PBE predicts that GdTaB3 [P2_1/m, #11] has an E_f of -0.6 eV/atom. PBE gives ruthenium arsenide [Pnma, #62] an E_f of -0.2 eV/atom.